DFT results

1. a free-standing (001) film of 6 cation layers cut from tetragonal (P42/nmc) ZrO2, indexed on a 3.6 × 3.6 × 5.2 Å cell, 2×1 cell, bare: r2SCAN+rVV10 (remark: not checked against measurements) surface stress σ$_s$ parallel to the 10.17 Å side of the cell (+ tensile, − compressive) 1.97 N/m, in-plane surface stress normal to the 10.17 Å lattice vector (positive = tensile) 1.96 N/m, magnitude of the shear component of the surface stress along the 10.17 Å axis 5.86 N/m